Simulation summary

Crystal  Space group  Method  Density ρ [g cm⁻³]  Nearest-neighbor distance averaged over all atoms [angstrom]  Lattice parameter a [angstrom]  Unit cell dimension b [angstrom]  Lattice parameter c [angstrom]  Average Lu-site bond length (15 nearest neighbors) [angstrom]
LuPtSi  No. 62  DFT-PBEsol  12.66  2.609  6.770  4.212  7.328  3.113